Compound & Symmetry & System & Functional & Remark & Result & experiment \\
\hline
monoclinic BiTeO4 & Cc, #9 & neutral Te vacancy (3-fold site), 24-atom supercell, referenced to the pure elements & DFT-r2SCAN & doubtful & defect formation energy 6.4 eV & - \\
tetragonal PtAuAgZn & P4mm, #99 & (110) surface plane, t_film = 4.1 Å & r2SCAN+SOC & doubtful: it includes the strain energy of another functional's geometry & surface energy 1.4 J m-2 & - \\
orthorhombic Rb5ClI4 & Immm, #71 & - & DFT-r2SCAN & - & hole effective mass mh* harmonically averaged over directions 1.467 m0 & - \\
corundum-type indium(III) sulfide & - & substitutional Y on the In site, substitution level 1/12 & PET-OMat-S (machine-learned potential) & - & substitution energy E_sub -3.7 eV & - \\
rhombohedral Zn7S4Se3 & R3, #146 & - & DFT-r2SCAN & - & length of lattice vector a 10.30 Å; lattice parameter c 9.538 Å & - \\
triclinic TlCr5Se8 & P-1, #2 & - & TM & - & maximum site-projected spin moment 3.026 μ_B & - \\
rhombohedral CdSbO3 & R3, #146 & neutral Cd vacancy (site 2 of 2), 30-atom supercell, referenced to the pure elements & r2SCAN+rVV10 & doubtful: it includes the strain energy of another functional's geometry & defect formation energy 1.7 eV & - \\
tetragonal Ta8Zn & I4/mmm, #139 & neutral Ta vacancy (next to 12 Ta and 2 Zn), 27-atom supercell & DFT-r2SCAN & - & average DOS within approximately ±0.4 eV of the Fermi level 0.990 states/eV per atom & - \\
orthorhombic Ca5InGa2 & Fmmm, #69 & - & r2SCAN+SOC & - & average DOS within approximately ±0.4 eV of the Fermi level 0.713 states/eV per atom & - \\
orthorhombic CdZn3STe3 & Pmm2, #25 & - & DFT (LDA) & - & computed widest DOS gap near the Fermi level EF 0.426 eV; computed E_gap (HOMO-LUMO) 0.426 eV & - \\
SrPtPoO6 & P312 & neutral Po interstitial, 27-atom cell, from the pure elements & SCAN & doubtful: it includes the strain energy of another functional's geometry & defect formation energy 2.3 eV & - \\
Pb2ZnO2Cl2 & C2/m & sheet, 2 layers & DFT-HSE06 & - & ionization energy 6.3 eV & - \\
rhombohedral La3Pd4 & R-3, #148 & - & DFT-r2SCAN & - & average DOS within approximately ±0.4 eV of the Fermi level 0.580 states/eV per atom & - \\
rhombohedral MnB2TiO6 & R-3, #148 & neutral H interstitial defect, 40-atom supercell, referenced to the pure elements & DFT-PBEsol & - & defect formation energy 1.3 eV & - \\
RuAl2 & I4/mmm & Na substituting for Ru, 1 in 9 & DFT-HSE06 & - & substitution energy E_sub 5.4 eV & - \\
monoclinic Ni3GeSi2 & P21/m, #11 & neutral Ge-on-Ni antisite (next to 1 Ge, 4 Ni and 5 Si), 24-atom supercell, referenced to the pure elements & DFT (LDA) & doubtful: it includes the strain energy of another functional's geometry & defect formation energy 3.4 eV & - \\
orthorhombic TaNb7N5 & Amm2, #38 & - & DFT-r2SCAN & - & length of lattice vector a 6.135 Å; lattice constant b 6.109 Å; lattice parameter c 8.786 Å & - \\
orthorhombic VCr2Pt8 & Immm, #71 & (001) surface plane, t_film = 5.8 Å & PBEsol+SOC & - & workfunction 5.1 eV & - \\
MoIr2Co & Cmcm & neutral Co vacancy, 32-atom cell, from the pure elements & r2SCAN+rVV10 & doubtful: it includes the strain energy of another functional's geometry & defect formation energy 1.9 eV & - \\
trigonal In3AlN3P & P3m1, #156 & (11-20) surface plane, t_film = 5.3 Å & DFT-r2SCAN & - & ionization energy 5.2 eV & - \\
monoclinic MgV3O4F4 & Pm, #6 & neutral O vacancy (site 1 of 4), 24-atom supercell & DFT-r2SCAN & - & reflectance at 589 nm 6.738 %; refractive index at 589 nm 1.614; absorption index k at 589 nm 0.300; refractive index at 193 nm 1.976; absorption index k at 193 nm 0.671 & - \\
monoclinic W2Mo3S6Se4 & Cm, #8 & neutral W vacancy (next to 3 S and 3 Se), 30-atom supercell & DFT-PBEsol & doubtful & total spin magnetic moment of the cell 0.000 μ_B & - \\
rhombohedral Ca2Ni6GeC & R-3m, #166 & substitutional Co on the Ni site, substitution level 1/24 & DFT-PBEsol & - & substitution energy E_sub 0.4 eV & - \\
monoclinic Ta9Pd25Si2 & C2, #5 & dopants far apart & SevenNet-l3i5 (machine-learned potential) & - & energy change ΔE on forming the pair from isolated defects 0.248 eV & - \\
tetragonal CaMnFeSi2 & I-4m2, #119 & (100) surface plane, t_film = 3.8 Å & DFT-r2SCAN & - & surface energy 1.5 J m-2 & - \\
tetragonal Au4Ag3Al & P4/mmm, #123 & (110) surface plane, t_film = 4.2 Å & DFT-PBEsol & - & surface energy 1.1 J m-2 & - \\
monoclinic SiGe & P21/m, #11 & (010) surface plane, 5.9 Å layer with hydrogen surface passivation & HISS & - & computed E_gap 2.4 eV & Si0.5Ge0.5 (alloy, amorphous): optical gap 1.45 eV (film, hydrogenated a-Si,Ge:H, about 50 at.% Ge, glow discharge, Tauc plot) \\
Y2NiZn & - & (110) film, about 10 Å thick, with Sc for the outermost Y & vdW-DF-cx & - & average DOS within approximately ±0.2 eV of the Fermi level 0.820 states/eV per atom & - \\
rhombohedral Sc3Rh4Cu & R-3m, #166 & (10-10) surface plane, t_film = 6.4 Å & SOGGA & - & computed E_gap 0.0 eV & - \\
tetragonal CuHg2GaTe4 & I-4, #82 & substitutional Mg on the Cu site, substitution level 1/5 & DFT-PBEsol & doubtful & substitution energy E_sub -1.0 eV & - \\
rhombohedral LiLa2FeO6 & R-3, #148 & substitutional Ti on the La site, substitution level 1/8 & r2SCAN+rVV10 & not the ground state & total spin magnetic moment of the cell 11 μ_B; maximum site-projected spin moment 2.360 μ_B & - \\
triclinic Bi3O5 & P-1, #2 & substitutional Sn on the Bi site (site 1 of 4), substitution level 1/12 & DFT (LDA) & - & computed widest DOS gap near the Fermi level EF 0.959 eV; computed E_gap (HOMO-LUMO) 0.083 eV & - \\